{"compound": "tetragonal CuBiOTe", "space_group": "#129", "method": "DFT-HSE06", "calculated minimum direct band gap [eV]": 0.776}
{"compound": "CsAcTeSe", "space_group": "R3m", "system": "+1% uniaxial strain along [11-20], other dimensions held", "method": "HISS", "calculated minimum direct band gap [eV]": 3.318}
{"compound": "monoclinic Tl2HfCl2Br4", "space_group": "#12", "method": "DD-r²SCANH", "calculated minimum direct band gap [eV]": 5.309}
{"compound": "trigonal Mg2Al2S3Te2", "space_group": "#164", "system": "-2.4% biaxial strain in the (0001) plane", "method": "M06", "calculated minimum direct band gap [eV]": 4.397}
{"compound": "bismuthinite (Bi2S3)", "space_group": "#62", "method": "GW (G₀W₀@r²SCAN)", "calculated minimum direct band gap [eV]": 1.908, "lab value": "Bi2S3 (Pnma): smallest direct gap 1.7 eV (electrodeposited film)"}
{"compound": "orthorhombic TiSiO4", "space_group": "#20", "system": "on the lattice of SnSiO4", "method": "DFT (LDA)", "calculated minimum direct band gap [eV]": 4.296}
{"compound": "trigonal ZnSiN2", "space_group": "#156", "system": "+0.75% uniaxial strain along [11-20]", "method": "DFT-HSE06", "calculated minimum direct band gap [eV]": 2.027}
{"compound": "rhombohedral CdIn2SiO6", "space_group": "#148", "method": "AM05", "calculated minimum direct band gap [eV]": 1.285}
{"compound": "tetragonal AgCuSc2Se4", "space_group": "#121", "system": "+1.5% uniaxial strain along [001]", "method": "DFT-HSE06", "calculated minimum direct band gap [eV]": 2.341}
{"compound": "monoclinic PbNb2O6", "space_group": "#12", "method": "r²SCAN+rVV10", "calculated minimum direct band gap [eV]": 3.092}
{"compound": "trigonal CsAlMo2O8", "space_group": "#164", "method": "DFT-HSE06", "calculated minimum direct band gap [eV]": 5.587}
{"compound": "trigonal SnPb2SSe2", "space_group": "#164", "method": "HSE12s", "calculated minimum direct band gap [eV]": 0.372}
{"compound": "tetragonal SnSi2Ge3", "space_group": "#119", "method": "DFT-HSE06", "calculated minimum direct band gap [eV]": 0.793}
{"compound": "tetragonal KNaMg2As2", "space_group": "#99", "method": "PBE0", "calculated minimum direct band gap [eV]": 2.272, "G_H [GPa]": 16.42, "Young's modulus (Voigt–Reuss–Hill average) [GPa]": 41.81, "elastic stiffness constant C11 [GPa]": 76.51, "elastic stiffness constant C12 [GPa]": 7.66, "elastic stiffness constant C13 [GPa]": 19.11}
{"compound": "monoclinic Co2SbAsS2", "space_group": "#4", "method": "PBEsol+U", "calculated minimum direct band gap [eV]": 0.936}
{"compound": "Cd2Zn3O5", "space_group": "Cm", "system": "+2.4% uniaxial strain along [100], other dimensions held", "method": "DFT-HSE06", "calculated minimum direct band gap [eV]": 1.599, "strain energy per atom [meV per atom]": 4.993, "tension-positive uniaxial stress [GPa]": 4.915, "lab value": "Cd0.4Zn0.6O (alloy, wurtzite, P63mc): optical gap 2.95 eV (direct, electrodeposited polycrystalline film, optical transmission)"}